crystal & theory & remark & adatom adsorption energy at the lower step edge, referenced to the isolated atom (negative if bound) [eV] \\
\hline
single Ir atom adsorbed at a close-packed step of Cu(100) & r2SCAN+rVV10 & this method missed its lab check on metal adatoms; the adatom is metastable, as it's lower once it enters or rearranges the surface & -5.709 \\